Calculated properties

r2SCAN predicts that a neutral Co vacancy in CoAl2O4 [Fd-3m] (56-atom cell) has a mean outward relaxation of the nearest neighbours around the defect of 0.077 Å and a largest displacement of a host atom of 0.077 Å.
PBEsol predicts that a neutral As vacancy in Ag3As [P63cm] (24-atom cell) has a mean outward relaxation of the nearest neighbours around the defect of -0.156 Å and a largest displacement of a host atom of 0.575 Å.
r2SCAN predicts that a neutral O vacancy (next to 2 Hf and 1 Ti) in ordered Hf0.5Ti0.5O2 [P2_1/m] (24-atom cell) has a mean outward relaxation of the nearest neighbours around the defect of -0.045 Å and a largest displacement of a host atom of 0.110 Å.
PBEsol gives a neutral Rh vacancy (next to 4 Hf, 1 In, 3 Li and 6 Rh) in Hf2InLiRh4 [R-3m] (32-atom cell) a mean outward relaxation of the nearest neighbours around the defect of -0.013 Å and a largest displacement of a host atom of 0.125 Å.
PBE+D3(BJ) predicts that a neutral Te vacancy (3-fold site) in Bi2Te3 [R-3m] (35-atom cell) has a mean outward relaxation of the nearest neighbours around the defect of -0.168 Å and a largest displacement of a host atom of 0.203 Å.
PBEsol predicts that a neutral P vacancy (site 2 of 2) in Al6As2P3Sb [C2] (36-atom cell) has a mean outward relaxation of the nearest neighbours around the defect of -0.176 Å and a largest displacement of a host atom of 0.479 Å.
PBEsol gives a neutral Pt vacancy in HfPtSi2 [Pmn2_1] (32-atom cell) a mean outward relaxation of the nearest neighbours around the defect of -0.049 Å and a largest displacement of a host atom of 0.121 Å.
PBEsol gives a neutral O vacancy (next to 1 Al and 3 Ga) in Al2Ga2O8Si [C2/m] (39-atom cell) a mean outward relaxation of the nearest neighbours around the defect of -0.060 Å and a largest displacement of a host atom of 0.189 Å.
r2SCAN+D3(BJ) gives a neutral W vacancy (next to 2 S and 4 Se) in W2Mo3S3Se7 [Cm] (30-atom cell) a mean outward relaxation of the nearest neighbours around the defect of 0.044 Å and a largest displacement of a host atom of 0.466 Å.
PBE gives a neutral O vacancy (site 2 of 4) in TaNbO5 [Cm] (28-atom cell) a mean outward relaxation of the nearest neighbours around the defect of -0.157 Å and a largest displacement of a host atom of 0.264 Å.
PBE gives a neutral Pd vacancy in Li2O2Pd [Immm] (45-atom cell) a mean outward relaxation of the nearest neighbours around the defect of 0.154 Å and a largest displacement of a host atom of 0.308 Å.
r2SCAN gives a neutral Na vacancy in Au2Na [Fd-3m] (24-atom cell) a mean outward relaxation of the nearest neighbours around the defect of -0.035 Å and a largest displacement of a host atom of 0.207 Å.
rev-vdW-DF2 predicts that a neutral Bi-on-Ge antisite in GeBi2Te4 [R-3m] (28-atom cell) has a mean outward relaxation of the nearest neighbours around the defect of 0.125 Å and a largest displacement of a host atom of 0.194 Å.
PBE gives a neutral Cd vacancy (site 4 of 4) in MgCd4STe4 [Cm] (30-atom cell) a mean outward relaxation of the nearest neighbours around the defect of -0.254 Å and a largest displacement of a host atom of 0.277 Å.
PBE predicts that a neutral Hf vacancy (site 1 of 2) in ordered HfGe0.5Si0.5O4 [I-4] (24-atom cell) has a mean outward relaxation of the nearest neighbours around the defect of 0.141 Å and a largest displacement of a host atom of 0.287 Å.
PBEsol predicts that a neutral Ge vacancy (site 6 of 6) in ordered Si0.5Ge0.5 [P1] (24-atom cell) has a mean outward relaxation of the nearest neighbours around the defect of -0.173 Å and a largest displacement of a host atom of 0.384 Å.